Calculated properties

r2SCAN gives VFe3Co2 (C2/m) a volume of 11.7 Å3/atom.

r2SCAN gives ZrFe2SiC (Cmcm) an electric field gradient V_zz at Si of 2.27 ×10²¹ V/m², a quadrupole asymmetry parameter for silicon of 0.39, an electric field gradient V_zz at C of -2.20 ×10²¹ V/m² and a quadrupole asymmetry parameter for carbon of 0.41.